First-principles data

Within DFT (r2SCAN), SrLaRh2O6 in Imm2 is found to have a nearest neighbours (Rh–O) of 2.01 Å, a nearest neighbours (La–O) of 2.35 Å and a nearest neighbours (Sr–O) of 2.39 Å.

Within r²SCAN+rVV10, orthorhombic Cu2SnTe3 in Fdd2 is found to have a nearest neighbours (Cu–Te) of 2.55 Å and a nearest neighbours (Sn–Te) of 2.77 Å.

Within r²SCAN+rVV10, orthorhombic BaSnS2 in Pmn21 is found to have a nearest neighbours (Sn–S) of 2.66 Å and a nearest neighbours (Ba–S) of 3.09 Å.

Within DFT (r2SCAN), CaMg5Ag6 in Immm is found to have a nearest neighbours (Mg–Ag) of 2.83 Å and a nearest neighbours (Ca–Ag) of 3.02 Å.

Within DFT (r2SCAN), tetragonal Ca2NiPt3Sb4 in P-4m2 is found to have a nearest neighbours (Pt–Sb) of 2.60 Å, a nearest neighbours (Ni–Sb) of 2.63 Å and a nearest neighbours (Ca–Ni) of 3.36 Å.

Within DFT (r2SCAN), orthorhombic YMn5Ge3 in Cmcm is found to have a nearest neighbours (Mn–Ge) of 2.48 Å, a nearest neighbours (Mn–Mn) of 2.58 Å and a nearest neighbours (Y–Ge) of 3.06 Å.

Within DFT (r2SCAN), monoclinic MnFe2AlC in C2/m is found to have a nearest neighbours (Fe–C) of 1.92 Å, a nearest neighbours (Mn–C) of 1.95 Å and a nearest neighbours (Mn–Al) of 2.64 Å.

Within DFT (r2SCAN), monoclinic HfZr4Rh in C2/m is found to have a nearest neighbours (Zr–Rh) of 2.67 Å, a nearest neighbours (Zr–Zr) of 2.88 Å and a nearest neighbours (Hf–Rh) of 2.98 Å.